First-principles data

Crystal & Space group & Case & Theory & Result \\
\hline
Y3PdSn3 & C2/m, #12 & tin-119 Mössbauer spectra & r2SCAN meta-GGA & average Mössbauer isomer shift (IS) referenced to CaSnO3 or SnO2 1.80 mm/s \\
Ti5Ta5Nb2 & P-1, #2 & - & r2SCAN meta-GGA & K_0 153 GPa \\
Y2HfIr4Ge3 & P-4m2, #115 & - & r2SCAN meta-GGA & Ge 4s orbital occupancy per atom 1.3; barycentre of the filled part of the Ge 4s band referenced to the Fermi energy -9.81 eV; Ge 4p orbital occupancy per atom 2.9; barycentre of the filled part of the Ge 4p band referenced to the Fermi energy -4.16 eV \\
MgAl2S4 & Pnma & - & r2SCAN meta-GGA & mean Bader charge on magnesium atoms 1.71 e; mean Bader charge on aluminum atoms 2.36 e; mean Bader charge on sulfur atoms -1.61 e \\
SrTaO2N & Cc & - & r2SCAN shifted to the HSE06 gap & static index of refraction (electronic only) 2.39; high-frequency relative permittivity 5.71; n at 589 nm 2.55; Δn(λ → ∞) 0.330; optical birefringence at 589 nm 0.507; absorption threshold for vertical transitions at α = 1 μm⁻¹ 2.54 eV \\
Mn4AuGaN2 & P-6m2, #187 & - & r2SCAN meta-GGA & Mn 3d orbital occupancy per atom 5.4; barycentre of the filled part of the Mn 3d band referenced to the Fermi energy -3.41 eV; Au 5d orbital occupancy per atom 9.7; barycentre of the filled part of the Au 5d band referenced to the Fermi energy -4.90 eV; Ga 4s orbital occupancy per atom 1.3; barycentre of the filled part of the Ga 4s band referenced to the Fermi energy -6.57 eV \\
ScAl3 & P63/mmc & - & r2SCAN meta-GGA & interband imaginary permittivity ε″ at 3 eV 23; interband imaginary permittivity ε″ at 5 eV 11 \\
D03 NdMg3 & - & - & r2SCAN meta-GGA & DOS at the Fermi level 0.45 per eV per atom \\
Cs3TlCo2F8 & P-3m1, #164 & - & r2SCAN+U shifted to the HSE06 gap & static index of refraction (electronic only) 1.55; high-frequency relative permittivity 2.42; n at 589 nm 1.57; Δn(λ → ∞) 0.009; optical birefringence at 589 nm 0.008; V-number 45 \\
Pb(OH)I & Pnma & - & r2SCAN shifted to the HSE06 gap & absorption threshold for vertical transitions at α = 1 μm⁻¹ 3.85 eV; calculated absorption onset energy minus bandgap 0.16 eV; absorption threshold for vertical transitions at α = 10 μm⁻¹ 4.01 eV; linear absorption coefficient (direct transitions, 589 nm) 0.00 per μm; photovoltaic efficiency limit of a 0.5 μm film from direct optical transitions 0.2 % \\
La2NICl2 & C2/m, #12 & - & r2SCAN+rVV10 & La–N nearest-neighbor distance 2.37 Å; La–Cl nearest-neighbor distance 2.88 Å; La–I nearest-neighbor distance 3.32 Å \\
AgCo2Se4 & Fd-3m, #227 & - & r2SCAN meta-GGA & free-carrier plasma frequency 2.65 eV; rms Fermi velocity ⟨v_F²⟩^(1/2) 3.36 ×10⁵ m/s; ρλ 24.5 ×10⁻¹⁶ Ω m² \\